Calculated properties

intermetallic RbAu4In6 (space group P-6m2) by DFT (r2SCAN) -> ⟨V_Bader⟩(Rb) 24.9 Å^3, ⟨V_Bader⟩(Au) 26.2 Å^3, ⟨V_Bader⟩(In) 21.6 Å^3
C13H13FN2O3 (space group P-1) by r2SCAN+rVV10 -> VB1–VB2 splitting 0.25 eV
AgMnHF6 (space group P1) by r2SCAN+SOC -> orbital magnetic moment of silver with spins along [1 −0.51 0.39] 0.050 μ_B, orbital magnetic moment of manganese with spins along [1 −0.51 0.39] -0.021 μ_B, orbital magnetic moment of silver with spins along [0.65 1 0.86] 0.055 μ_B, orbital magnetic moment of manganese with spins along [0.65 1 0.86] -0.016 μ_B
intermetallic Zr2Ta2Rh (space group I4/mmm) by DFT (r2SCAN) -> Ta quadrupolar coupling magnitude 1577 MHz, max. NQR freq. (Ta) 338 MHz, electric field gradient V_zz at Rh -6.72 ×10²¹ V/m², Rh quadrupolar asymmetry parameter η_Q 0.00